Calculated properties

Calculations on the (11-20) surface of cesium potassium zinc arsenide CsKZn2As2 (P-3m1, No. 164) (4.2-Å-thick slab) with DFT (PBEsol) yield a surface formation energy of 0.40 J m-2.
Calculations on the (110) surface of intermetallic MgTaPt2 (P4/mmm, No. 123) (8.1-Å-thick slab) with DFT (PBEsol) yield a surface formation energy of 2.18 J m-2.
Calculations on the (100) surface of Pt5Ag (Cmmm) (7.9 Å film) with DFT (PBEsol) yield a surface formation energy of 2.02 J m-2.
Calculations on the (001) surface of intermetallic TiCoAl (Cmcm, No. 63) (8.0-Å-thick slab) with optB86b-vdW (remark: doubtful: it includes the strain energy of another functional's geometry) yield a surface formation energy of 2.23 J m-2.
With SevenNet-l3i5 (machine-learned potential), we obtain for the (100) surface of zirconium nickel silicide ZrNi2Si2 (I4/mmm, No. 139) (11.2-Å-thick slab) a surface formation energy of 1.70 J m-2.
Calculations on the (110) surface of B19 WIr (8.2-Å-thick slab) with r2SCAN+SOC yield a surface formation energy of 3.52 J m-2.
With DFT (PBEsol), we obtain for the (11-20) surface of Ti4InSiC2 (P-6m2) (4.6 Å film) a surface formation energy of 2.50 J m-2.
With r2SCAN+D3(BJ), we obtain for the (100) surface of CsK2AsO4 (I-42m, No. 121) (9.6-Å-thick slab) a surface formation energy of 0.50 J m-2.
With DFT (PBEsol), we obtain for the (100) surface of ruthenium palladium nickel germanide RuPd2NiGe2 (P4_2/nmc, No. 137) (3.7-Å-thick slab) a surface formation energy of 1.72 J m-2.
Calculations on the (110) surface of HfZr4Ag (P4/mmm) (8.8 Å film) with HISS (remark: doubtful: it includes the strain energy of another functional's geometry) yield a surface formation energy of 1.71 J m-2.
Calculations on the (10-11) surface of RuRh4 (R-3m) (6.9 Å film) with r2SCAN+SOC yield a surface formation energy of 2.68 J m-2.
Calculations on the (110) surface of LiNbIrAl (F-43m) (6.5 Å film) with r2SCAN+SOC yield a surface formation energy of 2.31 J m-2.
Calculations on the (100) surface of intermetallic YScCu (P4/nmm, No. 129) (11.1-Å-thick slab) with PET-OMAD-S (machine-learned potential) yield a surface formation energy of 1.18 J m-2.
Calculations on the (100) surface of InAl4PSb4 (I-4, No. 82) (19.2-Å-thick slab) with r2SCAN+D3(BJ) (remark: doubtful: it includes the strain energy of another functional's geometry) yield a surface formation energy of 1.15 J m-2.
Calculations on the (100) surface of BaZn2Sb2 (P4/nmm) (10.1 Å film) with PET-OMat-S (machine-learned potential) yield a surface formation energy of 0.28 J m-2.
With PET-OMat-S (machine-learned potential), we obtain for the (10-10) surface of intermetallic Co4Pd (P-3m1, No. 164) (8.8-Å-thick slab) a surface formation energy of 1.84 J m-2.